With PBEsol, we obtain for Ir$_{6}$CrHf (space group P4/mmm) (remark: without LO-TO splitting) a highest optical phonon frequency at Γ of 208 cm-1.